Simulation summary

MS0 run on O8PbSn3 in No. 6 (remark: doubtful: it includes the strain energy of another functional's geometry) finished: energy of mixing from PbO2 and SnO2 in the Pnma structure = 13.69 meV/atom